DFT results

1. Ga4In7 (P-6m2): r²SCAN average volume per atom 24 Å³/atom
2. Al2YLa (Fm-3m): r²SCAN calculated electronic band gap 0.0 eV
3. Hf2NbRh5 (Pbam): r²SCAN density of states at the Fermi level 0.40 per eV per atom
4. Cs5As2Cl2 (Cmce): r2SCAN+rVV10 electron mass parallel to the b-axis 1.4 m₀, electron effective mass along the c axis 1.4 m₀